First-principles data

| compound | space group | system | functional | result |
|---|---|---|---|---|
| PtMg5Y | P4/mmm, no. 123 | wavelength: 633, thickness: 10 | PBEsol, from the optical spectrum | intraband plasma frequency 4.42 eV |
| CsGaOBr2 | Pbcm | temperature: 300 | Boltzmann equation in r2SCAN | average κL (r2SCAN, 300 K) 0.74 W/m·K; κ_lat along the lowest-conductivity axis (T = 300 K, BTE, r²SCAN) 0.39 W/m·K; κph anisotropy ratio (max/min, 300 K, r2SCAN-BTE) 3.53; mean relative spectral width of the phonon modes at 300 K from Boltzmann transport theory at the r²SCAN level 3.6 %; off-diagonal fraction κOD/κL at 300 K (BTE, r2SCAN) 15 % |